Compound, Space group, System, Theory, Result, experiment
Sc₂WB₆, #166, -, GGA-PBE, ρ_calc 6.73 g/cm3; E_coh 6.83 eV atom⁻¹; DOS(E_F) 0.09 per eV per atom, -
natisite-type Na₂TiGeO₅, -, -, r²SCAN, ρ_calc 3.61 g/cm3; energy relative to the most stable decomposition products -12 meV per atom; E_coh 5.21 eV atom⁻¹, "density 3.56 g/cm³ (single crystal, X-ray density, X-ray diffraction)"
3.65 Å phase (MgSi(OH)₆), #4, -, r²SCAN, ρ_calc 2.66 g/cm3; energy relative to the most stable decomposition products 29 meV per atom; E_coh 4.42 eV atom⁻¹, -
Mn₆FeCo₃, #129, -, r²SCAN, ρ_calc 7.37 g/cm3; E_coh 3.98 eV atom⁻¹; DOS(E_F) 0.20 per eV per atom, -
Li₃TeS₃Cl, #160, -, r²SCAN+rVV10, ρ_calc 2.59 g/cm3; energy relative to the most stable decomposition products 42 meV per atom; E_coh 3.33 eV atom⁻¹, -
Mn₂O(PO₄), #15, -, r²SCAN+rVV10, ρ_calc 4.04 g/cm3; E_coh 5.38 eV atom⁻¹, -
LiAgS, #138, -, GGA-PBEsol, ρ_calc 4.45 g/cm3, -
IrS₂ (iridium(IV) sulfide), #62, -, r²SCAN, ρ_calc 8.12 g/cm3; energy relative to the most stable decomposition products 91 meV per atom; E_coh 4.77 eV atom⁻¹; DOS(E_F) 0.59 per eV per atom, "IrS2 (orthorhombic, Pnma): density 8.43 g/cm³"
MnTaO3F, P41, -, r²SCAN+U, ρ_calc 6.90 g/cm3; energy relative to the most stable decomposition products 29 meV per atom, -
KAsTeO₆, #74, non-spin-polarized, r²SCAN+rVV10, ρ_calc 4.86 g/cm3; E_coh 4.06 eV atom⁻¹, -
KAl(SO4)2, P-3, -, GGA-PBE, ρ_calc 2.60 g/cm3; energy relative to the most stable decomposition products -35 meV per atom; E_coh 4.81 eV atom⁻¹, KAl(SO4)2 (P321): density 2.75 g/cm³
Cr₂VF₆, #136, -, r²SCAN+U+rVV10, ρ_calc 3.84 g/cm3, -
CaMnFeGe₂, #67, -, r²SCAN, ρ_calc 5.38 g/cm3; E_coh 3.94 eV atom⁻¹; DOS(E_F) 0.163 per eV per atom, -
NaCrTi₃O₈, #8, -, r²SCAN+U, ρ_calc 3.99 g/cm3; energy relative to the most stable decomposition products 3 meV per atom, -
YMnPd₂, #225, -, r²SCAN, ρ_calc 8.07 g/cm3; E_coh 4.54 eV atom⁻¹; DOS(E_F) 0.489 per eV per atom, -
LaCrOsO₆, #163, -, r²SCAN+rVV10, ρ_calc 6.80 g/cm3; E_coh 6.02 eV atom⁻¹; DOS(E_F) 0.432 per eV per atom, -
Mn₂ON, #8, -, r²SCAN+rVV10, ρ_calc 5.01 g/cm3; E_coh 4.81 eV atom⁻¹; DOS(E_F) 0.372 per eV per atom, -
AgTe₃, #229, -, rev-vdW-DF2, ρ_calc 7.16 g/cm3; energy relative to the most stable decomposition products 11 meV per atom; DOS(E_F) 0.64 per eV per atom, -
EuMnSi, #62, -, GGA-PBE, ρ_calc 6.84 g/cm3; energy relative to the most stable decomposition products 124 meV per atom; E_coh 3.79 eV atom⁻¹; DOS(E_F) 0.81 per eV per atom, -
Be₃Al₂C₃, #194, -, GGA-PBE, ρ_calc 2.72 g/cm3; energy relative to the most stable decomposition products 92 meV per atom; E_coh 5.28 eV atom⁻¹, -
Tl2SnS3, C2/m, -, r²SCAN+rVV10, ρ_calc 6.50 g/cm3; E_coh 3.39 eV atom⁻¹, density 6.34 g/cm³ (monoclinic)
Cs₂CeI₆, #128, -, GGA-PBE, ρ_calc 4.20 g/cm3; energy relative to the most stable decomposition products -48 meV per atom; E_coh 2.92 eV atom⁻¹, -
NaLi₃WO₅, #2, -, r²SCAN, ρ_calc 5.25 g/cm3; energy relative to the most stable decomposition products 12 meV per atom; E_coh 5.13 eV atom⁻¹, -
Ba₃Co₂FeO₈, #156, -, r²SCAN+U, ρ_calc 5.69 g/cm3; energy relative to the most stable decomposition products 70 meV per atom; DOS(E_F) 0.20 per eV per atom, -
AgC₄N₃ (silver(I) tricyanomethanide), #46, -, r²SCAN, ρ_calc 2.63 g/cm3; energy relative to the most stable decomposition products 506 meV per atom; E_coh 5.46 eV atom⁻¹, -
Sr₂Mg₃H₁₀, #12, -, r²SCAN, ρ_calc 2.50 g/cm3; energy relative to the most stable decomposition products 1 meV per atom; E_coh 2.58 eV atom⁻¹, -
Cs₂HgBr₂Cl₂, #139, -, r²SCAN+rVV10, ρ_calc 4.60 g/cm3; energy relative to the most stable decomposition products -14 meV per atom; E_coh 2.71 eV atom⁻¹, -
U₄W₂Co₉B₄, #191, -, r²SCAN, ρ_calc 13.50 g/cm3; E_coh 5.71 eV atom⁻¹; DOS(E_F) 0.641 per eV per atom, -
K₂MgSiSe₄, #121, -, r²SCAN+rVV10, ρ_calc 3.57 g/cm3; energy relative to the most stable decomposition products -5 meV per atom; E_coh 3.63 eV atom⁻¹, -
CaMnSi, #129, -, r²SCAN, ρ_calc 3.29 g/cm3; E_coh 3.85 eV atom⁻¹, -
Sc₂Ir₆B, #225, -, r²SCAN, ρ_calc 16.20 g/cm3; energy relative to the most stable decomposition products -116 meV per atom; E_coh 7.16 eV atom⁻¹; DOS(E_F) 0.39 per eV per atom, -
Ba₂NdMoO₆, #87, -, GGA-PBE, ρ_calc 6.40 g/cm3; energy relative to the most stable decomposition products 9 meV per atom; DOS(E_F) 0.37 per eV per atom, -